Simulation summary

r2SCAN+rVV10 run on P-4m2 AlInP2(112) [zincblende (110)] on F-43m YNiSb(110) finished: work per unit area to separate the interface into two free surfaces = 1.52 J/m2, minimum atom–atom distance between film and substrate = 2.29 Å, interface dipole = 0.98 eV
r2SCAN+rVV10 run on P63/mmc Na3Sb(0001) on R3m InSe(0001) finished: work per unit area to separate the interface into two free surfaces = 0.28 J/m2, minimum atom–atom distance between film and substrate = 2.98 Å, interface dipole = -1.13 eV
r2SCAN+rVV10 run on F-43m BeTe(110) on R-3m AgInO2(01-12) finished: work per unit area to separate the interface into two free surfaces = 0.89 J/m2, minimum atom–atom distance between film and substrate = 1.53 Å, interface dipole = 0.58 eV
r2SCAN+rVV10 run on F-43m CuBr(100) on Pmc21 InGaN2(100) [wurtzite (11-20)] finished: work per unit area to separate the interface into two free surfaces = 1.22 J/m2, minimum atom–atom distance between film and substrate = 1.87 Å, interface dipole = 0.28 eV
r2SCAN+rVV10 run on K(110)/ZrO2(−111) (baddeleyite structure) stack (remark: this method failed a lab check: a work of adhesion's change between two substrates) finished: reversible work per unit area to separate the interface into two free surfaces = 0.49 J/m2, metal–substrate work of adhesion Wa (not exceeding 2σ_metal) = 0.26 J/m2, Young–Dupré contact angle = 0 °
r2SCAN+rVV10 run on Lu2Si2O7(010)/ThS2(001) stack finished: work per unit area to separate the interface into two free surfaces = 1.31 J/m2, minimum atom–atom distance between film and substrate = 2.21 Å, interface dipole = -1.53 eV
r2SCAN+rVV10 run on Sc5Si3(10-10)/VIr3(100) stack finished: work per unit area to separate the interface into two free surfaces = 5.10 J/m2, minimum atom–atom distance between film and substrate = 2.31 Å, work function of Sc5Si3 minus that of VIr3 = -0.53 eV
r2SCAN+rVV10 run on NbRh3(111)/CaAg(010) stack finished: work per unit area to separate the interface into two free surfaces = 2.55 J/m2, minimum atom–atom distance between film and substrate = 2.64 Å, work function of NbRh3 minus that of CaAg = 2.36 eV
r2SCAN+rVV10 run on ZrTe2(0001)/Bi2Se3(0001) stack (remark: this method failed a lab check: work of separation) finished: work per unit area to separate the interface into two free surfaces = 0.30 J/m2
r2SCAN+rVV10 run on ZrW2(110)/GaP(110) stack (remark: this method failed a lab check: work of separation) finished: work per unit area to separate the interface into two free surfaces = 3.68 J/m2
r2SCAN+rVV10 run on SnO2(100)/CdTe(110) stack finished: work per unit area to separate the interface into two free surfaces = 0.73 J/m2, minimum atom–atom distance between film and substrate = 2.23 Å, interface dipole = 1.16 eV
r2SCAN+rVV10 run on WN(0001)/Pd2B(101) stack finished: work per unit area to separate the interface into two free surfaces = 5.24 J/m2, minimum atom–atom distance between film and substrate = 2.25 Å, work function of WN minus that of Pd2B = 0.04 eV
r2SCAN+rVV10 run on In(001)/TiSi(210) stack finished: work per unit area to separate the interface into two free surfaces = 1.46 J/m2, minimum atom–atom distance between film and substrate = 2.71 Å, work function of In minus that of TiSi = -0.48 eV
r2SCAN+rVV10 run on ZrPtGe(001)/SrMg2As2(0001) stack (remark: this method failed a lab check: work of separation) finished: work per unit area to separate the interface into two free surfaces = 1.69 J/m2
r2SCAN+rVV10 run on P63/mmc AgCoO2(0001) on I-42m Cu2CdSnS4(103) finished: work per unit area to separate the interface into two free surfaces = 1.47 J/m2, minimum atom–atom distance between film and substrate = 2.44 Å, interface dipole = -0.33 eV
r2SCAN+rVV10 run on HfSi(001)/TeO2(110) stack (remark: this method failed a lab check: work of separation) finished: work per unit area to separate the interface into two free surfaces = 1.77 J/m2
r2SCAN+rVV10 run on F-43m ZnTe(110) on Fd-3m La2Zr2O7(110) finished: work per unit area to separate the interface into two free surfaces = 0.47 J/m2, minimum atom–atom distance between film and substrate = 1.92 Å, interface dipole = 1.32 eV
r2SCAN+rVV10 run on CoAl(110)/NbC(110) (rock salt structure) stack finished: reversible work per unit area to separate the interface into two free surfaces = 3.78 J/m2, metal–substrate work of adhesion Wa (not exceeding 2σ_metal) = 3.78 J/m2, Young–Dupré contact angle = 66 °, interfacial spacing d = 1.99 Å
r2SCAN+rVV10 run on As2Te3(100)/tetragonal BaTiO3(100) stack finished: work per unit area to separate the interface into two free surfaces = 0.31 J/m2, minimum atom–atom distance between film and substrate = 2.86 Å, interface dipole = -0.52 eV
r2SCAN+rVV10 run on P4/nmm CuMnAs(001) on P-4m2 Ga2AsP(100) [zincblende (110)] (remark: this method failed a lab check: work of separation) finished: work per unit area to separate the interface into two free surfaces = 2.09 J/m2
r2SCAN+rVV10 run on Fe3Si(100)/Zr(0001) stack finished: work per unit area to separate the interface into two free surfaces = 4.34 J/m2, minimum atom–atom distance between film and substrate = 2.60 Å, work function of Fe3Si minus that of Zr = 0.01 eV
r2SCAN+rVV10 run on Nb2O5(001)/Ag2GeS3(100) stack finished: work per unit area to separate the interface into two free surfaces = 0.23 J/m2, minimum atom–atom distance between film and substrate = 2.57 Å, interface dipole = -0.01 eV
r2SCAN+rVV10 run on ZrN(100)/BaHCl(001) stack (remark: this method failed a lab check: work of separation) finished: work per unit area to separate the interface into two free surfaces = 0.45 J/m2
r2SCAN+rVV10 run on Co2FeAl(110)/TiNiSn(110) stack (remark: this method failed a lab check: work of separation) finished: work per unit area to separate the interface into two free surfaces = 4.44 J/m2